Simulation summary

Cu4Al (space group P213), -1% biaxial strain in the (110) plane; r2SCAN; density 7.733 g/cm³; mean distance to the nearest neighbour 2.434 Å; shortest distance from Al to its first shell of neighbours 2.343 Å; longest distance from Al to its first shell of neighbours 2.677 Å; strain normal to the (110) plane 0.926 %
Ga3Sc4BN8 (space group P3m1, No. 156); r2SCAN; density 4.301 g/cm³; mean distance to the nearest neighbour 1.929 Å; lattice constant a 3.293 Å; lattice constant c 21.05 Å; mean distance from the Sc site to its 4 nearest neighbours 2.063 Å